First-principles data

amorphous MoO$_{3}$ with an OH density of 4.1 nm⁻², as a model of native Mo oxide, HfCl4 adsorbed on a full inhibitor layer of pyridine (bound by pyridine → C5H4N* + H*; 2.0 per nm²), less one molecule per cell,, 1.46 nm² cell, gas at 10 Pa by transition-state theory on r2SCAN+rVV10 (remark: not checked against measurements; a better pose may have been missed; one patch of a glass that a learned potential made; with estimated vibrations) → log10 of the equilibrium fractional coverage by the intact molecule, ignoring reactions (250 °C) 0.0
bare amorphous HfO$_{2}$ substrate, reaction Ru(tmm)(CO)3 → Ru(tmm)(CO)2* + CO (Ru(tmm)(CO)3 = tricarbonyl(trimethylenemethane)ruthenium) at a full inhibitor layer of (dimethylamino)trimethylsilane (bound by SiMe3(NMe2) → SiC3H9* + C2H6N*; 0.8 per nm²), 1.19 nm² cell by optB88-vdW//r2SCAN+rVV10 (remark: not checked against measurements; one patch of a glass that a learned potential made) → transition-state energy (relative to the separated reactants) 0.48 eV, activation barrier (from the adsorbed state) 1.67 eV, shift of the transition-state energy by the inhibitor (inhibited less uninhibited surface, each at its best site) 0.35 eV, reaction energy (from the separated reactants to the adsorbed products) 0.08 eV, reaction energy (from the separated reactants to the separated products) 0.42 eV
bare cubic TaN(100), distorted, reaction MoO2Cl2 → MoO2Cl* + Cl* at a full inhibitor layer of bis(dimethylamino)dimethylsilane (bound by SiMe2(NMe2)2 → SiC4H12N* + C2H6N*; 1.3 per nm²), 1.54 nm² cell, gas at 10 Pa by transition-state theory on rev-vdW-DF2//r2SCAN+rVV10 (remark: not checked against measurements; from a constrained structure, not a true saddle; its electronic state is in doubt; the ideal slab's distortion is peculiar to this cell; with estimated vibrations) → log10 of the reverse rate constant in s⁻¹ (400 °C) 8.2, log10 of the reaction probability per collision (400 °C) 0.0
pristine Cu(111), reaction [C8H17S]* + Ru(tmm)(CO)3 → [C8H17S]Ru(tmm)(CO)2* + CO (Ru(tmm)(CO)3 = tricarbonyl(trimethylenemethane)ruthenium) at a full inhibitor layer of 1-octanethiol (bound by OctSH → C8H17S* + ½ H2; 6.1 per nm²), less one molecule per cell,, 1.48 nm² cell, gas at 10 Pa by transition-state theory on r2SCAN+rVV10 (remark: not checked against measurements; a structure isn't fully relaxed; from a constrained structure, not a true saddle; other bonds change too; with estimated vibrations) → log10 of the prefactor of the reaction from the adsorbed state in s⁻¹ (250 °C) 12.6, log10 of the rate constant of the reaction from the adsorbed state in s⁻¹ (250 °C) -18.1, log10 of the reaction probability per collision (250 °C) -31.2
bare TiN(100) slab, MoCl5 adsorbed on a full inhibitor layer of phenol (bound by phenol → C6H5O* + ½ H2; 5.6 per nm²), 1.78 nm² cell by r2SCAN+rVV10 (remark: its electronic state is in doubt; the adsorbed precursor is ionized, so this holds only at about one per cell) → shortest distance from the molecule's Cl to an inhibitor's H 2.69 Å, height of the precursor's Mo above the undisturbed layer's top heavy atom 3.7 Å, net Bader charge of the adsorbed molecule -0.65 e
β-Si3N4(0001) with 6.0 OH and 6.0 NH per nm², carrying the product of O-H* + MoCp2H2 → O-MoH(C5H5)2* + H2, reaction MoH(C5H5)2* + H2 → MoH2(C5H5)* + CpH, 1.50 nm² cell by r2SCAN+rVV10 (remark: the slab has a lower form) → length of the new Mo-H bond in the product 1.68 Å
bare Ru(0001), reaction CoCp2 → C10H9Co* + H* (by C-H scission; CoCp2 = bis(cyclopentadienyl)cobalt) at a full inhibitor layer of (dimethylamino)trimethylsilane (bound by SiMe3(NMe2) → SiC5H14N* + ½ H2; 1.9 per nm²), less one molecule per cell,, 1.57 nm² cell, gas at 10 Pa by transition-state theory on rev-vdW-DF2//r2SCAN+rVV10 (remark: not checked against measurements; an unconfirmed saddle; with estimated vibrations) → Arrhenius activation energy of the reaction from the adsorbed state (250 °C) 0.26 eV, log10 of the rate constant of the reaction from the adsorbed state in s⁻¹ (250 °C) 10.6, log10 of the reverse rate constant in s⁻¹ (250 °C) 6.6, log10 of the reaction probability per collision (250 °C) 0.0
bare Co(0001) vs. a-SiO$_{2}$ (4.1 OH/nm²), initial uptake of trichloro(cyclopentadienyl)hafnium with no inhibitor, precursor at 10 Pa by transition-state theory on optB88-vdW//r2SCAN+rVV10 (no better than guessing on published processes) (remark: r2SCAN+rVV10 missed its lab check on sticking probabilities; first steps on ideal surfaces, not a film's selectivity; one patch of a glass that a learned potential made; the limits are for a further step that takes 1 s or no time; the slab has a lower form; this approach missed its lab check on selectivity; uptake on Co(0001) may be too high; uptake on SiO2 may be too low) → lower limit of log10 of the uptake rate on Co(0001) over that on SiO2 (350 °C) 0.5, upper limit of log10 of the uptake rate on Co(0001) over that on SiO2 (350 °C) 1.8